Simulation summary

At the MACE-MPA-0 (machine-learned potential) level, KNaO4Sb2 in C2, No. 5 shows an energy of formation of -1.65 eV per atom.